Simulation summary

- Mg$_{2}$PbMnO$_{6}$ [R3], Sb-for-Mg substitution (Sb$_{\mathrm{Mg}}$) (site 1 of 2), 1 in 8: MS-PBEl (remark: doubtful: it includes the strain energy of another functional's geometry) substitution energy E$_{sub}$ 2.34 eV
- monazite-type lanthanum arsenate [P2$_{1}$/c], neutral As monovacancy (V$_{\mathrm{As}}$), 24-atom cell, from the pure elements: r2SCAN meta-GGA defect formation enthalpy ΔH$_{f}$ 7.95 eV